Computed values

monoclinic Fe3Co2PdNi6 (Pm, monoclinic)
functional: PET-OMat-S (machine-learned potential)
remark: without LO-TO splitting
highest phonon wavenumber at q = 0 (without LO–TO splitting): 281 cm-1

NaInPH (P63mc)
functional: PET-MAD-S 1.6 (machine-learned potential)
remark: without LO-TO splitting
highest phonon wavenumber at q = 0 (without LO–TO splitting): 1496 cm-1

tetragonal carbon diselenide (P42/mnm, tetragonal), at 1 GPa
functional: HSE06+D3
remark: without LO-TO splitting
highest phonon wavenumber at q = 0 (without LO–TO splitting): 1311 cm-1

orthorhombic zinc metasilicate (Ibam, orthorhombic), +1% uniaxial strain along [001]
functional: PBEsol
remark: without LO-TO splitting
highest phonon wavenumber at q = 0 (without LO–TO splitting): 1083 cm-1

monoclinic EuNi2In2 (C2/m, monoclinic)
functional: PET-OMat-S (machine-learned potential)
remark: without LO-TO splitting
highest phonon wavenumber at q = 0 (without LO–TO splitting): 221 cm-1

Ba2MnN3 (P-1)
functional: PET-OMat-S (machine-learned potential)
remark: without LO-TO splitting
highest phonon wavenumber at q = 0 (without LO–TO splitting): 746 cm-1

rhombohedral Sr2LaTaO6 (R-3, rhombohedral)
functional: PBEsol
remark: without LO-TO splitting
highest phonon wavenumber at q = 0 (without LO–TO splitting): 767 cm-1

tetragonal Sc2LiCu2 (I4/mmm, tetragonal)
functional: HSE06
remark: without LO-TO splitting
highest phonon wavenumber at q = 0 (without LO–TO splitting): 356 cm-1